Computed values

We ran r2SCAN on IrNiTaZn (space group I-4m2) and found that its electrons per atom (filled shells, Ta 5d) is 4.2, its band centre from the Fermi level (filled shells, Ta 5d) is -3.55 eV, its electrons per atom (filled shells, Ni 3d) is 8.8, its band centre from the Fermi level (filled shells, Ni 3d) is -2.47 eV, its electrons per atom (filled shells, Ir 5d) is 8.1 and its band centre from the Fermi level (filled shells, Ir 5d) is -3.77 eV.
We ran r2SCAN on SrYNpO6 (space group P-31c) and found that its electrons per atom (filled shells, O 2p) is 4.7 and its band centre from the valence band top (filled shells, O 2p) is -1.79 eV.
When B2Sc2Zn (space group Cmmm) is calculated with r2SCAN, the electrons per atom (filled shells, Sc 3d) is 1.9, the band centre from the Fermi level (filled shells, Sc 3d) is -1.94 eV, the electrons per atom (filled shells, Zn 3d) is 9.9, the band centre from the Fermi level (filled shells, Zn 3d) is -7.15 eV, the electrons per atom (filled shells, B 2p) is 2.7 and the band centre from the Fermi level (filled shells, B 2p) is -3.38 eV.
When Na3Ag5Cl8 (space group R-3m) is calculated with r2SCAN, the electrons per atom (filled shells, Ag 4d) is 9.9, the band centre from the valence band top (filled shells, Ag 4d) is -2.05 eV, the electrons per atom (filled shells, Cl 3p) is 5.7 and the band centre from the valence band top (filled shells, Cl 3p) is -3.12 eV.
When La2Ni2Rh (space group Immm) is calculated with r2SCAN, the electrons per atom (filled shells, Rh 4d) is 8.3 and the band centre from the Fermi level (filled shells, Rh 4d) is -2.46 eV.
We ran r2SCAN+rVV10 on BiCaCl6Cs (space group P312) and found that its electrons per atom (filled shells, Cs 5p) is 6.0, its band centre from the valence band top (filled shells, Cs 5p) is -6.04 eV, its electrons per atom (filled shells, Bi 6s) is 2.0, its band centre from the valence band top (filled shells, Bi 6s) is -8.58 eV, its electrons per atom (filled shells, Bi 6p) is 1.8 and its electrons per atom (filled shells, Cl 3p) is 5.6.
When AuBPdPt (space group R3m) is calculated with r2SCAN, the electrons per atom (filled shells, Pd 4d) is 9.2, the band centre from the Fermi level (filled shells, Pd 4d) is -3.39 eV, the electrons per atom (filled shells, Pt 5d) is 8.8, the band centre from the Fermi level (filled shells, Pt 5d) is -4.09 eV, the electrons per atom (filled shells, Au 5d) is 9.8 and the band centre from the Fermi level (filled shells, Au 5d) is -3.80 eV.
When F2O6P2Pu (space group C2/m) is calculated with r2SCAN+rVV10, the electrons per atom (filled shells, Pu 6d) is 1.4, the band centre from the valence band top (filled shells, Pu 6d) is -4.53 eV, the electrons per atom (filled shells, Pu 5f) is 4.7, the band centre from the valence band top (filled shells, Pu 5f) is -1.19 eV, the electrons per atom (filled shells, P 3p) is 1.0 and the band centre from the valence band top (filled shells, P 3p) is -5.90 eV.